Computed values

## InN2Sc [R3m]
PET-OMat-S (machine-learned potential) results
E_form: -0.81 eV/atom

## In4SbN3 [P-43m]
DFT-LDA results
E_form: 0.17 eV/atom

## Al2BeRh3 [P-3m1]
DFT-LDA results
E_form: -0.97 eV/atom

## dihafnium silicide (Hf2Si) [I4/mcm]
GGA-PBEsol results
E_form: -0.80 eV/atom
experiment: formation enthalpy = -190 kJ/mol (298 K)

## H-phase CSTi2
GGA-PBEsol results
E_form: -1.40 eV/atom

## F4KRb3 [Pm-3m]
GGA-PBEsol results
E_form: -2.68 eV/atom

## Ti2NbCN2 [I4mm]
GGA-PBEsol results
E_form: -1.40 eV/atom

## In3Sn [I4/mmm]
PBE+D3(BJ) results
E_form: 0.00 eV/atom